Relaxed structures from a DFT study of B on C's site at the perfect 60° dislocation in C (Fd-3m)

They can include metastable forms and reference structures, such as a clean host or a free molecule. Learned potentials proposed many of the starting structures, and made any amorphous part.

The defect in the dipole's cell (BC575), relaxed in r2SCAN:
576
Lattice="12.0139 -12.4428 -0.6618 14.2418 12.4428 0.4701 0 0 10.0687" pbc="T T T"
C 15.667 -0.227 -0.065
C 17.018 0.343 -0.079
C 12.979 -10.642 0.024
C 14.507 -10.136 0.042
C 10.178 -2.403 0.029
C 14.493 -2.339 0.022
C 11.555 -1.851 -0.01
C 15.916 -1.789 0.022
C 10.147 -10.104 0.058
C 10.251 -8.561 0.098
C 14.615 -8.583 0.075
C 11.71 -8.051 0.081
C 16.134 -8.088 0.107
C 11.746 -6.506 0.091
C 16.153 -6.504 0.113
C 8.886 -6.011 0.147
C 13.197 -5.985 0.081
C 8.872 -4.509 0.131
C 13.164 -4.43 0.064
C 17.617 -4.361 0.133
C 10.27 -3.95 0.08
C 14.605 -3.899 0.063
C 7.422 -2.122 0.141
C 7.452 -6.494 0.221
C 17.644 -5.973 0.153
C 19.118 -3.782 0.177
C 19.04 -2.154 0.161
C 7.206 -0.682 0.198
C 6.018 -4.045 0.326
C 20.827 -1.666 0.309
C 4.584 -4.474 0.395
C 6.042 -2.589 0.36
C 25.502 -0.261 0.43
C 21.181 -0.127 0.37
C 22.691 0.307 0.434
C 3.33 -1.867 0.522
C 22.93 1.858 0.543
C 3.571 -0.315 0.631
C 0.761 0.254 0.636
C 5.082 0.117 0.695
C 20.218 2.579 0.705
C 20.241 4.035 0.739
C 21.675 4.464 0.67
C 5.439 1.658 0.754
C 18.807 6.484 0.844
C 19.053 0.671 0.866
C 7.202 2.148 0.905
C 18.836 2.11 0.923
C 7.14 3.772 0.884
C 8.644 4.351 0.932
C 17.386 4.499 0.933
C 8.615 5.96 0.913
C 17.373 6.001 0.918
C 10.333 1.779 1.045
C 11.76 2.332 1.046
C 16.078 2.397 1.037
C 11.653 3.891 1.002
C 15.988 3.943 0.985
C 13.094 4.423 1.001
C 13.061 5.977 0.984
C 10.107 6.495 0.953
C 14.513 6.498 0.974
C 14.55 8.043 0.984
C 10.126 8.08 0.957
C 11.646 8.575 0.991
C 16.009 8.553 0.967
C 11.758 10.128 1.024
C 16.113 10.095 1.007
C 13.284 10.633 1.042
C 9.234 -0.341 1.146
C 10.587 0.221 1.132
C 14.7 1.843 1.076
C 13.515 -0.263 1.182
C 17.862 -0.114 1.21
C 14.907 0.283 1.166
C 10.813 -10.629 1.294
C 12.301 -10.117 1.294
C 12.412 -8.569 1.328
C 13.9 -8.057 1.334
C 13.931 -6.5 1.342
C 10.999 -4.453 1.34
C 15.372 -4.407 1.34
C 12.417 -3.918 1.315
C 12.311 -2.362 1.269
C 16.738 -2.281 1.322
C 9.447 -1.92 1.284
C 13.716 -1.825 1.254
C 18.222 -1.668 1.349
C 9.56 -8.037 1.377
C 9.593 -6.516 1.391
C 18.394 -6.504 1.437
C 11.026 -5.994 1.356
C 15.407 -5.981 1.357
C 8.167 -4.052 1.417
C 16.841 -3.855 1.362
C 8.13 -2.584 1.36
C 6.732 -6.005 1.521
C 6.737 -4.53 1.534
C 19.875 -4.319 1.471
C 21.408 -3.823 1.543
C 21.489 -2.249 1.576
C 23.089 -1.777 1.627
C 20.502 0.522 1.586
C 3.891 -3.943 1.691
C 3.96 -2.426 1.74
C 5.364 -2.013 1.702
C 23.329 -0.233 1.681
C 24.845 0.265 1.702
C 22.278 2.41 1.837
C 7.131 -0.623 1.898
C 5.662 -0.498 1.935
C 1.42 -0.275 1.886
C 2.942 0.225 1.911
C 20.851 1.995 1.872
C 22.36 3.93 1.89
C 3.176 1.767 1.961
C 4.771 2.238 2.01
C 4.852 3.813 2.041
C 6.382 4.309 2.109
C 19.525 4.51 2.053
C 19.526 5.989 2.065
C 7.866 6.494 2.145
C 8.037 1.68 2.227
C 18.164 2.49 2.238
C 9.42 3.849 2.22
C 18.11 4.004 2.179
C 10.888 4.401 2.242
C 15.256 4.447 2.243
C 10.853 5.974 2.225
C 15.231 5.986 2.225
C 12.329 6.493 2.24
C 16.662 6.511 2.19
C 16.695 8.028 2.204
C 12.361 8.05 2.249
C 8.341 0.149 2.303
C 12.537 1.817 2.331
C 16.829 1.899 2.307
C 9.52 2.281 2.261
C 13.942 2.355 2.315
C 13.839 3.911 2.268
C 13.849 8.561 2.254
C 13.963 10.11 2.289
C 15.452 10.62 2.29
C 11.347 -0.289 2.425
C 12.737 0.254 2.41
C 17.112 0.354 2.445
C 12.978 -10.641 2.541
C 14.499 -2.336 2.537
C 11.555 -1.852 2.512
C 15.933 -1.785 2.54
C 15.715 -0.228 2.462
C 10.145 -10.104 2.571
C 14.505 -10.134 2.559
C 10.25 -8.561 2.614
C 14.614 -8.582 2.592
C 11.71 -8.051 2.597
C 16.134 -8.087 2.624
C 11.745 -6.506 2.608
C 16.152 -6.503 2.63
C 13.198 -5.985 2.598
C 13.165 -4.429 2.581
C 10.27 -3.953 2.603
C 14.607 -3.898 2.58
C 10.18 -2.405 2.551
C 7.385 -2.043 2.571
C 7.45 -6.5 2.741
C 8.886 -6.016 2.673
C 17.644 -5.972 2.67
C 8.874 -4.517 2.659
C 17.616 -4.361 2.651
C 19.117 -3.781 2.695
C 19.056 -2.15 2.674
C 6.021 -4.026 2.838
C 20.789 -1.669 2.823
C 4.587 -4.464 2.909
C 6.04 -2.552 2.862
C 25.504 -0.261 2.947
C 21.078 -0.127 2.868
C 22.665 0.312 2.936
C 3.338 -1.868 3.046
C 22.922 1.859 3.054
C 3.596 -0.322 3.164
C 5.183 0.118 3.232
C 0.758 0.254 3.153
C 20.219 2.542 3.237
C 21.672 4.455 3.19
C 5.473 1.66 3.277
C 20.238 4.016 3.261
C 7.198 2.142 3.423
C 7.142 3.773 3.404
C 8.643 4.352 3.449
C 17.385 4.508 3.44
C 8.614 5.964 3.43
C 17.373 6.007 3.426
C 18.809 6.49 3.358
C 18.873 2.033 3.528
C 16.077 2.399 3.548
C 11.651 3.89 3.52
C 15.987 3.945 3.496
C 13.093 4.421 3.518
C 13.061 5.977 3.502
C 10.107 6.495 3.47
C 14.514 6.498 3.492
C 14.55 8.043 3.503
C 10.125 8.08 3.475
C 11.645 8.574 3.508
C 16.01 8.552 3.486
C 11.757 10.127 3.54
C 16.117 10.095 3.529
C 10.541 0.22 3.638
C 10.323 1.775 3.56
C 14.7 1.844 3.587
C 11.757 2.328 3.563
C 13.284 10.633 3.558
C 9.146 -0.362 3.655
C 13.517 -0.262 3.689
C 14.907 0.282 3.674
C 10.81 -10.629 3.81
C 12.3 -10.118 3.811
C 12.412 -8.569 3.846
C 12.419 -3.919 3.832
C 12.313 -2.362 3.784
C 16.736 -2.289 3.838
C 9.428 -1.907 3.793
C 13.718 -1.825 3.768
C 17.914 -0.157 3.794
C 13.899 -8.058 3.851
C 9.564 -8.037 3.895
C 9.597 -6.52 3.909
C 13.93 -6.501 3.86
C 11.028 -5.994 3.874
C 15.406 -5.982 3.875
C 11.002 -4.454 3.857
C 15.371 -4.409 3.858
C 8.148 -4.014 3.92
C 16.838 -3.858 3.88
C 8.094 -2.5 3.861
C 18.221 -1.691 3.866
C 18.394 -6.503 3.955
C 6.732 -5.999 4.034
C 6.734 -4.52 4.046
C 19.875 -4.316 3.992
C 21.407 -3.821 4.061
C 21.49 -2.245 4.092
C 23.087 -1.776 4.138
C 3.899 -3.94 4.209
C 5.408 -2.005 4.228
C 23.319 -0.233 4.189
C 24.842 0.266 4.214
C 20.597 0.488 4.165
C 19.127 0.613 4.201
C 3.981 -2.419 4.262
C 1.417 -0.274 4.397
C 2.933 0.225 4.419
C 20.895 2.002 4.397
C 22.299 2.416 4.359
C 22.368 3.933 4.409
C 5.759 -0.532 4.514
C 3.174 1.768 4.473
C 4.772 2.242 4.523
C 4.851 3.815 4.556
C 6.382 4.311 4.626
C 19.522 4.52 4.565
C 19.527 5.995 4.578
C 18.128 2.575 4.739
C 9.418 3.845 4.737
C 18.091 4.042 4.682
C 10.852 5.973 4.742
C 15.233 5.985 4.743
C 7.865 6.496 4.662
C 16.665 6.507 4.709
C 16.699 8.028 4.722
C 8.037 1.657 4.756
C 12.538 1.817 4.846
C 16.808 1.913 4.812
C 9.518 2.273 4.778
C 13.944 2.354 4.831
C 13.84 3.91 4.785
C 10.887 4.399 4.759
C 15.259 4.445 4.76
C 12.329 6.492 4.757
C 12.36 8.05 4.766
C 13.848 8.561 4.771
C 13.961 10.109 4.805
C 15.449 10.62 4.805
C 11.347 -0.29 4.934
C 8.394 0.106 4.891
C 12.74 0.255 4.918
C 11.556 -1.851 5.025
C 15.667 -0.228 4.965
C 17.019 0.341 4.95
C 12.979 -10.642 5.059
C 10.147 -10.104 5.092
C 14.507 -10.136 5.076
C 10.251 -8.561 5.132
C 14.615 -8.583 5.109
C 11.71 -8.051 5.115
C 16.134 -8.088 5.142
C 11.746 -6.506 5.125
C 16.153 -6.503 5.148
C 13.197 -5.985 5.116
C 13.165 -4.43 5.099
C 10.27 -3.95 5.115
C 14.605 -3.899 5.098
C 10.178 -2.403 5.064
C 14.494 -2.339 5.051
C 15.918 -1.788 5.054
C 8.886 -6.011 5.182
C 17.644 -5.973 5.188
C 8.873 -4.509 5.166
C 17.616 -4.361 5.17
C 19.116 -3.781 5.219
C 19.036 -2.152 5.187
C 7.422 -2.122 5.176
C 7.206 -0.682 5.232
C 7.452 -6.494 5.255
C 20.828 -1.666 5.348
C 4.584 -4.474 5.429
C 6.018 -4.045 5.361
C 6.042 -2.589 5.394
C 21.179 -0.127 5.406
C 25.502 -0.262 5.464
C 22.691 0.307 5.469
C 3.33 -1.867 5.556
C 22.93 1.858 5.578
C 3.571 -0.315 5.665
C 5.082 0.117 5.729
C 0.761 0.254 5.67
C 20.217 2.579 5.74
C 21.675 4.464 5.704
C 5.439 1.658 5.789
C 20.241 4.035 5.773
C 19.049 0.671 5.9
C 7.202 2.148 5.939
C 7.14 3.772 5.918
C 8.616 5.959 5.945
C 18.807 6.483 5.878
C 18.836 2.11 5.958
C 11.653 3.891 6.036
C 15.988 3.941 6.019
C 8.644 4.351 5.963
C 13.094 4.422 6.035
C 17.386 4.499 5.968
C 13.062 5.977 6.018
C 17.373 6.001 5.952
C 10.107 6.495 5.986
C 14.514 6.498 6.009
C 14.55 8.043 6.019
C 10.125 8.08 5.994
C 11.646 8.575 6.024
C 16.009 8.553 6.001
C 16.114 10.095 6.041
C 10.334 1.779 6.079
C 14.701 1.843 6.109
C 11.761 2.332 6.08
C 16.079 2.395 6.07
C 11.758 10.128 6.057
C 13.284 10.633 6.074
C 9.234 -0.341 6.18
C 13.516 -0.263 6.215
C 17.851 -0.113 6.227
C 10.587 0.221 6.166
C 14.908 0.282 6.199
C 10.814 -10.629 6.328
C 12.301 -10.117 6.328
C 12.418 -3.918 6.349
C 12.313 -2.362 6.303
C 16.738 -2.273 6.347
C 9.447 -1.92 6.319
C 13.719 -1.824 6.287
C 12.413 -8.569 6.363
C 13.9 -8.058 6.368
C 9.56 -8.037 6.412
C 9.594 -6.516 6.425
C 13.931 -6.5 6.377
C 11.026 -5.994 6.391
C 15.408 -5.981 6.392
C 11 -4.453 6.374
C 15.375 -4.405 6.375
C 16.844 -3.852 6.398
C 8.13 -2.584 6.394
C 18.195 -1.643 6.353
C 18.394 -6.507 6.472
C 19.876 -4.334 6.512
C 8.167 -4.052 6.452
C 6.732 -6.005 6.556
C 6.737 -4.53 6.568
C 21.409 -3.823 6.579
C 21.502 -2.244 6.617
C 20.504 0.52 6.624
C 3.891 -3.943 6.725
C 5.364 -2.013 6.737
C 23.091 -1.778 6.657
C 23.332 -0.233 6.715
C 24.846 0.265 6.736
C 3.96 -2.426 6.774
C 7.131 -0.623 6.933
C 1.42 -0.275 6.92
C 2.942 0.225 6.945
C 20.851 1.994 6.906
C 22.279 2.41 6.872
C 22.36 3.93 6.924
C 5.662 -0.498 6.969
C 3.176 1.767 6.996
C 4.771 2.238 7.044
C 4.851 3.812 7.075
C 6.382 4.308 7.143
C 19.525 4.51 7.088
C 19.526 5.988 7.099
C 18.11 4.003 7.214
C 7.869 6.489 7.174
C 16.662 6.511 7.225
C 16.695 8.027 7.238
C 8.341 0.149 7.337
C 8.037 1.68 7.262
C 16.828 1.896 7.341
C 9.52 2.281 7.295
C 13.942 2.355 7.349
C 18.164 2.489 7.273
C 9.42 3.849 7.254
C 13.839 3.911 7.302
C 10.888 4.401 7.276
C 15.256 4.446 7.277
C 10.853 5.974 7.26
C 15.231 5.986 7.26
C 12.329 6.493 7.274
C 12.361 8.05 7.283
C 13.849 8.561 7.288
C 13.962 10.11 7.323
C 15.452 10.62 7.324
C 12.738 0.254 7.444
C 12.537 1.817 7.365
C 11.556 -1.852 7.546
C 11.348 -0.289 7.459
C 15.715 -0.227 7.495
C 17.109 0.354 7.477
C 12.978 -10.642 7.576
C 10.146 -10.102 7.605
C 14.504 -10.135 7.594
C 10.251 -8.56 7.648
C 14.614 -8.583 7.626
C 11.71 -8.05 7.631
C 11.746 -6.505 7.642
C 13.198 -5.984 7.632
C 13.166 -4.428 7.616
C 10.271 -3.953 7.637
C 14.609 -3.897 7.615
C 10.18 -2.405 7.585
C 14.502 -2.335 7.571
C 7.385 -2.043 7.605
C 15.935 -1.783 7.574
C 16.132 -8.088 7.659
C 16.152 -6.506 7.664
C 8.886 -6.016 7.708
C 17.64 -5.976 7.704
C 8.874 -4.517 7.693
C 17.625 -4.37 7.687
C 19.124 -3.813 7.732
B 19.085 -2.135 7.707
C 7.45 -6.5 7.775
C 4.587 -4.465 7.944
C 6.021 -4.026 7.872
C 6.04 -2.552 7.896
C 20.809 -1.657 7.864
C 21.099 -0.127 7.905
C 25.504 -0.262 7.981
C 22.669 0.318 7.97
C 3.338 -1.868 8.08
C 22.926 1.86 8.088
C 3.596 -0.322 8.199
C 0.758 0.253 8.187
C 21.672 4.454 8.224
C 5.182 0.118 8.266
C 5.472 1.66 8.311
C 20.219 2.541 8.272
C 20.238 4.015 8.296
C 7.142 3.772 8.438
C 18.809 6.49 8.393
C 7.198 2.142 8.457
C 15.987 3.944 8.531
C 8.643 4.352 8.483
C 17.385 4.507 8.474
C 8.616 5.962 8.464
C 13.061 5.977 8.536
C 17.373 6.007 8.46
C 10.107 6.495 8.504
C 14.513 6.498 8.526
C 14.55 8.043 8.537
C 10.126 8.079 8.51
C 11.646 8.574 8.542
C 16.01 8.552 8.52
C 10.323 1.776 8.594
C 14.7 1.844 8.622
C 18.873 2.03 8.563
C 11.757 2.328 8.597
C 16.077 2.397 8.583
C 11.651 3.89 8.554
C 13.093 4.421 8.553
C 11.758 10.127 8.575
C 16.116 10.095 8.563
C 13.283 10.633 8.593
C 9.146 -0.362 8.689
C 13.518 -0.261 8.724
C 10.541 0.22 8.672
C 14.908 0.282 8.709
C 10.81 -10.629 8.845
C 12.3 -10.118 8.846
C 12.315 -2.362 8.819
C 9.428 -1.906 8.827
C 13.719 -1.824 8.803
C 17.906 -0.158 8.843
C 12.412 -8.569 8.88
C 13.899 -8.058 8.886
C 9.565 -8.037 8.93
C 9.597 -6.52 8.943
C 13.931 -6.5 8.894
C 11.028 -5.994 8.908
C 15.407 -5.982 8.909
C 11.002 -4.454 8.891
C 15.374 -4.408 8.892
C 12.419 -3.918 8.866
C 16.842 -3.857 8.914
C 8.094 -2.5 8.895
C 16.738 -2.283 8.882
C 18.193 -1.674 8.933
C 18.394 -6.506 8.989
C 19.875 -4.331 9.02
C 8.148 -4.014 8.954
C 6.732 -5.999 9.069
C 6.734 -4.52 9.08
C 21.409 -3.821 9.093
C 21.504 -2.24 9.122
C 3.899 -3.94 9.244
C 23.089 -1.777 9.177
C 23.323 -0.232 9.224
C 24.842 0.266 9.249
C 20.601 0.486 9.198
C 19.128 0.608 9.235
C 3.981 -2.419 9.296
C 5.408 -2.005 9.262
C 1.417 -0.274 9.432
C 20.895 2.001 9.432
C 22.3 2.416 9.393
C 22.368 3.933 9.443
C 5.758 -0.532 9.548
C 2.932 0.225 9.454
C 3.174 1.768 9.507
C 4.772 2.241 9.557
C 4.851 3.814 9.59
C 19.522 4.519 9.6
C 19.527 5.995 9.612
C 18.092 4.041 9.716
C 6.382 4.311 9.661
C 7.869 6.491 9.701
C 16.665 6.507 9.743
C 8.037 1.657 9.79
C 9.518 2.273 9.813
C 18.128 2.573 9.774
C 9.418 3.846 9.772
C 13.84 3.911 9.819
C 10.887 4.399 9.794
C 15.258 4.445 9.794
C 10.852 5.973 9.777
C 15.233 5.985 9.777
C 12.328 6.492 9.792
C 12.36 8.05 9.8
C 16.699 8.028 9.756
C 13.848 8.561 9.806
C 13.96 10.11 9.84
C 15.448 10.62 9.84
C 8.394 0.106 9.925
C 12.538 1.817 9.881
C 16.807 1.914 9.852
C 13.944 2.355 9.866
C 11.347 -0.29 9.969
C 12.739 0.255 9.953
